Computed values

Formula; System; Method; Remark; Result
HBr adsorbed on hydroxylated monoclinic HfO2(-111), with 2.3 terminal OH and 2.3 bridging OH per nm²; coverage 0.76 per nm², intact; rev-vdW-DF2//r²SCAN+rVV10; "not checked against measurements; at best metastable, as a reacted form is lower in r2SCAN+rVV10"; adsorption energy (negative if bound) -0.52 eV
atomic O adsorbed on α-cristobalite SiO2(101) with 4.9 Cl per nm²; coverage 0.61 per nm²; HSE06-D3//r²SCAN+rVV10; "not checked against measurements; at best metastable, as a reacted form is lower in r2SCAN+rVV10; a bond of the surface opens"; "adsorption energy (negative if bound) -0.66 eV; adsorption energy (against half a free O2 molecule) 2.05 eV"
H2O adsorbed on fluorinated α-Al2O3(1-102), with 8.2 terminal F and 8.2 bridging F per nm²; coverage 0.82 per nm², intact; HSE06-D3//r²SCAN+rVV10; "not checked against measurements; the surface is metastable, as it has a lower form; a bond of the surface opens"; adsorption energy (negative if bound) -1.82 eV
CH₃CH(CH₃)CHC(CH₃)CH₃_ads on ruthenium (101̄1); -; RPBE//rev-vdW-DF2; the same calculation in rev-vdW-DF2 missed its lab check; "adsorption energy (negative if bound) 0.37 eV; formation energy (against CH4(g) and H2(g)) 6.35 eV"
MoCl₄_ads on molybdenum (111); -; RPBE//rev-vdW-DF2; "the same calculation in rev-vdW-DF2 missed its lab check; some starts fell apart, so it may be short-lived"; "adsorption energy (negative if bound) -3.80 eV; formation energy (against Mo(s), HCl(g) and H2(g)) -4.49 eV"
AlEt3 adsorbed on β-Si3N4(0001) with 6.0 OH and 6.0 NH per nm²; coverage 0.67 per nm², intact; rev-vdW-DF2//r²SCAN+rVV10; "not checked against measurements; counts from the monomer, though the vapour can be largely dimers; the surface is metastable, as it has a lower form"; adsorption energy (negative if bound) -1.06 eV
clean p(2×2) Si(100) with tilted (buckled) surface dimers and adsorbed GaCl₃; coverage 0.85 per nm², intact; ωB97M-V//r²SCAN+rVV10; "the same calculation in r2SCAN+rVV10 missed its lab check; partly dissociated, with a bond stretched by over 18%; counts from the monomer, though the vapour can be largely dimers; at best metastable, as a reacted form is lower in r2SCAN+rVV10"; adsorption energy (negative if bound) -2.59 eV
Hf(MeCp)2Me(OMe) adsorbed on bare Cu2O(111); coverage 0.81 per nm², intact; rev-vdW-DF2//r²SCAN+rVV10; "not checked against measurements; at best metastable, as a reacted form is lower in r2SCAN+rVV10"; adsorption energy (negative if bound) -1.59 eV